Q: What does hybrid DFT (HSE06) give for Al on Si's site next to interstitial H in ZrSiO4 (I41/amd) (charge +1, spin 1/2, about C1 symmetry, nucleus: O with 1 Si at 1.63 Å and 2 Zr at 2.12 to 2.33 Å, 2.85 Å from the atom with the most spin)?
A: The isotropic ¹⁷O hyperfine constant A_iso is -3.98 MHz, the anisotropic part b of the ¹⁷O hyperfine interaction (A∥ = a_iso + 2b) is -4.30 MHz, the N↑ − N↓ in the atom's Voronoi cell is 0.022 electrons, the local s-channel spin population (PAW-sphere projection) is 0.001 electrons and the PAW-sphere p spin population of the atom is 0.021 electrons.

Q: What does hybrid DFT (HSE06) give for the Zr-Si pair (ZrAl–SiAl) in AlN (charge +1, spin 1/2, about C1 symmetry, nucleus: N with 3 Al at 1.86 to 1.88 Å and 1 Zr at 2.20 Å, 2.2 Å from the atom with the most spin)?
A: The PAW-sphere p spin population of the atom is 0.006 electrons.

Q: What does HSE06 ΔSCF on r2SCAN geometries give for the vacancy-Ta pair (VHf–TaHf) in ordered Hf0.5Zr0.5O2 (Pc, #7) (polar orthorhombic phase, Hf and Zr in alternate (001) planes, charge -3, atom: O with 1 Ta at 1.97 Å and 2 Zr at 2.10 to 2.23 Å, 2.0 Å from the defect) (remark: such values missed their lab check)?
A: The ΔEB(O 1s) relative to the same site in the perfect lattice is -0.87 eV and the ΔEB(O 1s) relative to the perfect-crystal O site average is -0.63 eV.

Q: What does DFT (r2SCAN) give for Ti replacing Ni at the Σ11 (113)[1-10] STGB in fluorite-structure NiSi2 (lowest-energy site, one solute atom per 0.72 nm²)?
A: The distance from the Ti solute to the nearest Si atom is 2.43 Å, the distance from the Ti solute to the nearest Ni atom is 3.08 Å, the Bader charge of solute Ti is 1.22 e and the Voronoi cell volume of the Ti solute is 15.4 Å³.

Q: What does r2SCAN on r2SCAN+rVV10 geometries give for intact adsorbed GaEt3 on uncovered (0001) face of cobalt (adsorption density 1.19 nm⁻²) (remark: at best metastable, as a reacted form is lower)?
A: The work function of the adsorbate-covered surface is 4.23 eV.

Q: What does r2SCAN+rVV10//rev-vdW-DF2 give for SiH2I* on (CH3)3CN-precovered Si-terminated t-MoSi2(112) (2.4 (CH3)3CN per nm²) (1.65 nm² surface supercell) (remark: the same calculation in rev-vdW-DF2 missed its lab check on clean surfaces; the clean surface's cell may differ in width)?
A: The adsorption energy relative to that on the clean surface (positive = destabilized) is 0.27 eV.

Q: What does r2SCAN ΔSCF on r2SCAN+rVV10 geometries give for a C atom (in a molecule with no bond to the surface; bonded to H, 2 C and Ru; one of 8 alike) of intact adsorbed Ru(EtCp)2 on clean (100) surface of MgO (adsorption density 0.71 nm⁻²) (remark: its lab check passed, but had no case like this)?
A: The C 1s BE (vs. E_vac of the adsorbate-free surface, one-point calibration to experiment) is 289.21 eV.

Q: What does HSE06 ΔSCF on r2SCAN+rVV10 geometries give for an S atom (in F3S; bonded to 3 F, and to O of the surface) of reacted SF4 (split into F3S (on O and Zr) and F (on Zr)) on clean m-ZrO2(-111) (adsorption density 0.75 nm⁻²) (remark: its lab check passed, but had no case like this; other products may be lower; less sure, as electrons probably drifted into a level that the hole pulls down)?
A: The S 2p3/2 BE (vs. E_vac of the adsorbate-free surface, one-point calibration to experiment) is 174.96 eV.

Task: estimate the PBEsol on r2SCAN geometries result for one impact of a neutral 25 eV Ar atom on bare monoclinic HfO2(-111) (incident at 55° from the normal, on a line that passes 1.80 Å from Hf 1.2 Å below the top and 1.58 Å from O 0.4 Å below the top, slab at 0 K) (remark: not checked against measurements; one trajectory, not a mean).
Answer: total-energy difference, final state (relaxed slab, departed species at rest) minus initial state (undisturbed slab, free projectile) 1.24 eV

Q: What does DFT (r2SCAN) give for Mn substituting for Ba (MnBa) in tetragonal BaTiO3 (remark: the perfect host is probably unstable at 0 K)?
A: The nearest-neighbour Mn–O distance, charge state +2 is 1.81 Å, the off-centre displacement of the Mn atom at charge +2 is 1.26 Å, the nearest-neighbour Mn–O distance, charge state +1 is 1.89 Å and the off-centre displacement of the Mn atom at charge +1 is 1.30 Å.

Task: estimate the DFT (r2SCAN) result for Mn substituting for Al at the Σ7 (321)[-111] symmetric tilt grain boundary in CsCl-type RuAl (substituting for Al 1.5 Å from the boundary plane, one solute atom per 1.00 nm²) (remark: not checked against measurements).
Answer: energy of the segregated solute minus that of the solute on a substitutional site in bulk RuAl -0.04 eV

Task: estimate the r2SCAN+rVV10//rev-vdW-DF2 result for HCO adsorbed on the (211) face of iridium after preadsorption of 1.6 C5H4CH3 groups per nm² (1.82 nm² surface supercell) (remark: the same calculation in rev-vdW-DF2 missed its lab check on clean surfaces; the clean surface's cell may differ in width).
Answer: adsorption energy relative to that on the clean surface (positive = destabilized) 0.00 eV

Q: What does DFT (r2SCAN) give for an additional indium atom in the amorphous Ru80P20 matrix (relaxed from the largest voids, site-averaged) (remark: a learned potential made the glass)?
A: The In Bader charge at the local minimum is 0.71 e, the atomic volume of In at its relaxed site from Bader analysis is 14.5 Å³, the In magnetic moment at the energy minimum is 0 μB and the d_min(In–X) at rest, X = any neighbouring atom is 2.59 Å.

Q: What does PBEsol ΔSCF on HSE06 geometries give for an O atom (bonded to 2 Si at 1.64 to 1.65 Å with an angle of 133°; 1.5 Å from the defect's centre; 0.9 Å into the amorphous SiO2 from the interface at the Si face (0001) of 4H-SiC) at an O vacancy with added H (charge -1; 1.6 Å into the amorphous SiO2 from the interface at the Si face (0001) of 4H-SiC) in a stack of nitrided SiO2 on the polar faces of 4H-SiC (remark: atoms' shifts narrowly missed their lab check; one small model of the interface; a lower structure may be missing)?
A: The O 1s core-electron binding energy shift (ΔCEBE), zeroed at the interior average of the amorphous SiO2 film without the defect is -1.25 eV, the initial-state O 1s CLS vs. the mean line of the defect-free a-SiO2 interior is -0.34 eV and the final-state term in ΔEB(O 1s), taking the interior mean of the defect-free amorphous SiO2 as zero is -0.91 eV.

Task: estimate the r2SCAN+rVV10 result for the band of the Si-O stretch of OH bonded to Hf and Si (one mode per cell) at the reacting site before the step O-HfCl3* + NH3 → O-HfCl2(NH2)* + HCl (earlier: HfCl4 binds at O-H and loses Cl as HCl) on α-cristobalite SiO2(101) surface with 4.9 single silanol groups per nm² (1.6 nm² supercell) (remark: such values missed their lab check in r2SCAN+rVV10; less sure, as it couples to atoms that were held).
Answer: harmonic frequency ω 830 1/cm and harmonic band position after H → D exchange 808 1/cm

Q: What does HSE06 on r2SCAN geometries give for an O atom (bonded to 3 Zn; 3.12 Å from the defect) at interstitial H (charge -1; as a hydroxyl; nearest metals In at 2.5 Å, Zn at 2.5 Å, Zn at 2.6 Å, Zn at 2.6 Å and Zn at 2.7 Å) in amorphous ternary oxide containing indium and zinc in a mole ratio of 1 to 3 (remark: such values missed their lab check; a learned potential made the glass; it may ionize in a larger cell; metals trap two of the electrons, and in HSE06 such forms are almost never as stable as charge +1; includes a lasting rearrangement of the glass)?
A: The ¹⁷O quadrupole coupling constant (C_Q) is 3.60 MHz.

Q: What does r2SCAN+rVV10 give for the ligand transfer F* + Zn(acac)2 → acac* + ZnF(acac), which hands acac to a top La atom (originally bonded to 9 F) on (0001) LaF3 surface (surface unit cell of 1.33 nm²)?
A: The zero-point energy contribution to the activation energy from the adsorbed state is -0.01 eV, the zero-point energy correction to the transition-state energy, relative to the separated reactants is -0.01 eV, the ΔZPE_ads (before reaction) is 0 eV and the ΔE_ZPE for the reaction, from isolated reactants to isolated products is -0.01 eV.

Q: What does r2SCAN+rVV10 give for one Xe atom in amorphous SiBCN with 8 at.% H (Si28B24N54C8H10 model) (at one cell's bottleneck, in a ring of 4 Si, 4 B, 2 C and 6 N atoms, centred 1.2 Å from the nearest atom of the undisturbed glass, closest contact Xe to H 2.65 Å, at the transition state) (remark: the glass is a bond-switching model; bonds of the glass change)?
A: The xenon partial charge from Bader analysis is 0.06 e, the max. glass-atom displacement is 2.92 Å, the ΔE_strain of the amorphous host is 2.17 eV and the residual strain energy after gas removal is 0.88 eV.

Task: estimate the rev-vdW-DF2 result for an ordered monolayer of the phosphonic acid C12H27O3P (R-PO(OH)2 → RPO3H* + H*, R = dodecyl, H* on a surface anion) on bare tetragonal SrTiO3(001), TiO2-ended (3.3 molecules/nm², 1 per cell) (remark: this kind of calculation missed its lab check; such tilts were far too large).
Answer: polar angle of the tail axis measured from the substrate normal 55 degrees

Q: What does ωB97M-V/SMD//B3LYP-D4 give for the aqueous cleavage of the Si-O bond of Si(OH)3-OC2H5 (a cluster model of deposited SiO2) by HF with H3O⁺ (3 extra explicit H2O, [preassociated etchant] = 1 M, associative mechanism) (remark: this method missed its lab check)?
A: The effective activation Gibbs energy at 25 °C (maximum rise above the lowest preceding minimum, reactants included) is 59.7 kJ mol⁻¹ and the per-bond log10 TST rate (rate in s⁻¹) for 1 M preassociated etchant at T = 25 °C is 2.3.

Q: What does ωB97M-V//ωB97X-D3(BJ) give for the gas-phase reaction WO2Cl2 + H2O2 → WO2(OOH)Cl + HCl?
A: The Eckart tunneling correction factor for the highest transition state at 100 °C is 1.4, the Eckart tunneling correction factor for the highest transition state at 200 °C is 1.2, the Eckart tunneling correction factor for the highest transition state at 300 °C is 1.2 and the Eckart tunneling correction factor for the highest transition state at 400 °C is 1.1.

Task: estimate the DFT (r2SCAN) result for an In atom (bonded to 6 O; 3.75 Å from the defect) at an O vacancy holding two H (charge +2; as one H on metal and a hydroxyl; the missing O was bonded to 2 In and 2 Ga; nearest metals Ga at 1.7 Å, In at 2.3 Å, In at 2.4 Å, Ga at 2.6 Å and In at 3.5 Å) in amorphous phase of In-Ga-Zn-O with 3:2:1 cation stoichiometry (remark: such values missed their lab check, which had only other elements; a learned potential made the glass; the sign means little, as η is near 1).
Answer: ¹¹⁵In C_Q 228 MHz and asymmetry parameter of the nuclear quadrupole interaction 0.97

Task: estimate the harmonic transition-state theory on optB88-vdW//rev-vdW-DF2 result for the SiCl4* → SiCl3* + Cl* reaction on dmap-precovered (1.9 dmap/nm²) NiSi(111) with Ni/Si termination (1.54 nm² cell, dmap: 1-dimethylamino-2-propoxide) (remark: the same calculation in rev-vdW-DF2 missed its lab check on clean surfaces' barriers; the layer has a lower arrangement that the search missed; DFT didn't follow the whole path; may be too fast, as any rise to the separated fragments isn't counted).
Answer: lg(k_fwd/s⁻¹) at 200 °C 8.3, lg(k_fwd/s⁻¹) at 300 °C 9.0, lg(k_fwd/s⁻¹) at 400 °C 9.5 and base-10 logarithm of the reaction probability per incident gas molecule at 300 °C, if not blocked by the layer -1.7

Task: estimate the DFT (r2SCAN) result for N_i migration in TiSi2 (Cmcm, #63) (remark: not checked against measurements; an unconverged hop may be higher).
Answer: classical energy barrier to three-dimensional migration (no ZPE) 1.50 eV and activation barrier for 3D migration including zero-point vibrational energy 1.47 eV

Task: estimate the r2SCAN on HSE06 geometries result for Al on Si's site next to P on Si's site in HfSiO4 (I41/amd) (charge -1, spin 1/2, about C1 symmetry, nucleus: Si with 4 O at 1.62 to 1.63 Å, 5.5 Å from the atom with the most spin) (remark: this charge is never the stable one).
Answer: N↑ − N↓ in the atom's Voronoi cell 0.001 electrons

Q: What does binary-encounter-Bethe (BEB) theory on G0W0 levels//ωB97X-D3(BJ) give for gaseous AlMe3(NHMe2) (name: (dimethylamine)trimethylaluminium) (remark: not checked against measurements)?
A: The energy of the electron-impact ionisation cross-section maximum is 69 eV.

Task: estimate the DFT (r2SCAN) result for Ge on Ga's site next to Mn on Ga's site in wurtzite GaN (P63mc) (net spin 3 μB at charge +2 and 4 μB at charge +1) (remark: the pair isn't bound at some charges; from an extrapolated curve; such barriers missed their lab check, and real ones can be far lower).
Answer: classical activation energy for electron capture at charge +2, from the CC diagram 0.71 eV

Q: What does hybrid DFT (HSE06) give for Pt substituting for Ga (PtGa) in ordered Ga0.875Al0.125As (F-43m, #216) (ordered alloy, Wyckoff position 4a, coordinated by 4 As at an average distance of 2.46 Å) (remark: a charge may not be stable)?
A: The lowest stable charge state is -2 e.

Q: What does PBEsol ΔSCF on r2SCAN+rVV10 geometries give for a C atom (in C4F3; bonded to 2 C, and to La of the surface) of reacted hexafluorobutadiene (split into 3 × F (on La) and C4F3 (on La and O)) on bare hexagonal La2O3(0001) (coverage 0.83 per nm²) (remark: its lab check passed, but had no case like this; other products may be lower; a little less sure, as it converged slowly)?
A: The C 1s BE (vs. E_vac of the adsorbate-free surface, one-point calibration to experiment) is 289.21 eV.

Q: What does harmonic transition-state theory on rev-vdW-DF2 give for the cleavage of Al(CH3)2Cl* into Al(CH3)2* and Cl* on the (110) face of Al/Ni-terminated NiAl predosed with 1.2 iPr-dad per square nanometre (1.64 nm² cell, iPr-dad: 1,4-diisopropyl-1,4-diazabutadiene) (remark: this method missed its lab check on clean surfaces' barriers; the saddle has no imaginary mode on a rigid slab; may be too fast, as any rise to the separated fragments isn't counted)?
A: The lg(k_fwd/s⁻¹) at 200 °C is 11.2, the lg(k_fwd/s⁻¹) at 300 °C is 11.5, the lg(k_fwd/s⁻¹) at 400 °C is 11.8 and the base-10 logarithm of the reaction probability per incident gas molecule at 300 °C, if not blocked by the layer is 0.0.

Task: estimate the HSE06 on r2SCAN geometries result for an O atom (bonded to 2 In, 1 Ga and 1 Zn; 3.04 Å from the defect) at interstitial H (charge -1; as H on metal; nearest metals Zn at 1.7 Å, In at 1.8 Å, In at 2.8 Å, In at 2.8 Å and Ga at 3.4 Å) in amorphous phase of In-Ga-Zn-O with 3:1:2 cation stoichiometry (remark: such values missed their lab check; a learned potential made the glass; usually not the lowest form at this charge).
Answer: ¹⁷O quadrupole coupling constant (C_Q) 1.54 MHz

Task: estimate the hybrid DFT (HSE06) result for Re adatom on a freestanding 2H-WS2 monolayer (remark: the same atoms are lower as another defect; not checked against measurements).
Answer: binding energy of the free neutral atom to the sheet (positive if bound) 0.21 eV